Simulation summary

An O atom (neighbours Zn at 1.95 Å (which has 4 O), Zn at 1.96 Å (3 O), Zn at 2.05 Å (3 O), In at 2.13 Å (5 O); 3.35 Å from the defect) at an O vacancy (charge 0; the missing O was bonded to 1 In and 2 Zn; nearest metals Zn at 1.6 Å, In at 1.8 Å, Zn at 2.1 Å, Zn at 3.8 Å and In at 4.0 Å) in a-InGaZnO4 at a low density of 5.24 g/cm³ was studied in LAK on r2SCAN geometries (remark: such values missed their lab check; a learned potential made the glass), where its ¹⁷O C_Q equals -1.61 MHz and its quadrupolar asymmetry parameter η_Q equals 0.38.